Simulation summary

We ran r²SCAN on GeSe₂ [Pbcn] and found that its density of electronic states g(E) within roughly 0.4 eV on either side of the Fermi level is 0.114 states/eV per atom.